Simulation summary

| compound | symmetry | system | theory | remark | result |
|---|---|---|---|---|---|
| intermetallic LaCu6In6 | #12 | - | DFT-r2SCAN | - | a-axis length 10.70 Å; unit cell dimension b 9.335 Å; c-axis lattice parameter 5.425 Å |
| fergusonite lutetium niobate | #15 | (110) face, t_film = 9.3 Å | DFT-HSE06 | - | theoretical direct band gap 5.127 eV |
| intermetallic CsRbCa2Bi2 | #99 | - | DFT-HSE06 | - | theoretical width of the largest electronic gap close to EF 1.548 eV; theoretical energy gap between occupied and unoccupied states 1.548 eV |
| intermetallic Ca4AuZn | #123 | - | DFT-HSE06 | - | mean density of states in a window of roughly ±0.4 eV centred on EF 0.649 states/eV per atom |
| intermetallic IrRhIn2 | #225 | (110) face, t_film = 9.1 Å | HISS+SOC | - | theoretical band gap 0.00 eV |
| Sc6ZrS8 | Fm-3m | neutral S vacancy (5-fold site), 30-atom cell, from the pure elements | PET-OMAD-S (machine-learned potential) | - | energy of formation 4.13 eV |
| scandium aluminum silicide ScAl2Si | #123 | substitutional Ga on the Al site, 1 out of 16 | DFT-r2SCAN | - | energy of substitution -0.09 eV |
| intermetallic BaY2Ag3 | #123 | - | DFT-PBEsol | - | frequency of the lowest Γ-point optical mode (negative values denote imaginary frequencies) 48.56 cm^-1 |
| intermetallic Ti7Co3 | #186 | neutral Ti-on-Co antisite defect, calculated in a cell of 40 atoms | DFT-PBEsol | - | mean density of states in a window of roughly ±0.4 eV centred on EF 1.231 states/eV per atom |
| nickel tin arsenide Ni2SnAs | #59 | (001) face, t_film = 13.0 Å | mBEEF | doubtful: it includes the strain energy of another functional's geometry | specific surface energy 1.08 J/m2 |
| B8P6SbAs | #38 | - | DD-r2SCANH | - | theoretical band gap 1.74 eV |
| KNbO3 | P4mm | Cr substituting for Nb, 25% Cr | DFT-r2SCAN | doubtful | a-axis length 3.888 Å; c-axis lattice parameter 4.242 Å; doped-site bond distance d_avg, averaged over the 6 nearest neighbours 1.968 Å; relative change in volume per atom -1.164 % |